First-principles data

1. Si6CSn4Ge (space group P1): r²SCAN ρ_calc 4.481 g/cc, average nearest-neighbor distance 2.281 Å, lattice parameter along the a axis 5.633 Å, lattice parameter b 6.893 Å, unit-cell parameter c 8.019 Å, average bond length from Ge to its 4 closest atoms 2.449 Å